Simulation summary

| Compound | Symmetry | Functional | Remark | Formation energy [eV atom⁻¹] |
|---|---|---|---|---|
| YAgSTe | P2_1 | DFT (LDA) | doubtful: it includes the strain energy of another functional's geometry | -1.14 |